DFT results

ordered SnS<sub>0.5</sub>Te<sub>0.5</sub> [#123] by DFT-PBE => volume per atom 29.3 A^3/atom